Calculated properties

[r²SCAN on HSE06 geometries] α-aluminium oxide (R-3c, #167), Mg_Al-Mg_Al, charge -1, spin 1/2, about C1 symmetry, nucleus: Mg with 6 O at 1.91 to 2.29 Å, part of the defect, 2.29 Å from the atom with the most spin: ²⁵Mg nuclear quadrupole coupling constant = 8.39 MHz, site spin magnetisation (Voronoi-cell integration) = 0.002 electrons
[r²SCAN on HSE06 geometries] MgO (magnesia), Ga_Mg-V_Mg, charge +2, spin 3/2, about C2v symmetry, nucleus: Mg with 6 O at 2.00 to 2.23 Å, 2.23 Å from the atom with the most spin, mean of 2 alike: ²⁵Mg nuclear quadrupole coupling constant = 4.27 MHz, site spin magnetisation (Voronoi-cell integration) = 0.005 electrons
[DD-PBE0 on HSE06 geometries] GaN (gallium(III) nitride), Cd_Ga-Mg_Ga, charge 0, spin 1, about Cs symmetry, nucleus: Mg with 4 N at 2.02 to 2.06 Å, part of the defect, 2.06 Å from the atom with the most spin: ²⁵Mg nuclear quadrupole coupling constant = 7.15 MHz, site spin magnetisation (Voronoi-cell integration) = 0.001 electrons
[DD-PBE0 on HSE06 geometries] 4H-carborundum (P63mc, #186), Mg_Si-Si_C, 4H polytype, charge +3, spin 1/2, on the quasi-cubic site of C and the quasi-cubic site of Si, about Cs symmetry, nucleus: Mg with 3 C at 2.15 to 2.52 Å and 3 Si at 2.37 to 2.39 Å, part of the defect, 2.37 Å from the atom with the most spin (remark: the sign means little, as η is near 1): ²⁵Mg nuclear quadrupole coupling constant = -16.6 MHz
[r²SCAN on HSE06 geometries] cubic boron nitride, Mg_B, charge 0, spin 1/2, about C3v symmetry, nucleus: Mg with 4 N at 1.82 to 1.87 Å, part of the defect, 1.87 Å from the atom with the most spin: ²⁵Mg nuclear quadrupole coupling constant = 13.0 MHz, site spin magnetisation (Voronoi-cell integration) = 0.021 electrons
[DD-PBE0 on HSE06 geometries] HfO2 (Pca21), Mg on Hf's site next to N on O's site, charge +2, spin 1/2, on the O site with 3 Hf at a mean 2.10 Å, about C1 symmetry, nucleus: Mg with 6 O at 1.93 to 2.36 Å and 1 N at 2.29 Å, part of the defect, 2.29 Å from the atom with the most spin (remark: the electron may be partly the host's own): ²⁵Mg nuclear quadrupole coupling constant = 12.7 MHz, site spin magnetisation (Voronoi-cell integration) = 0.004 electrons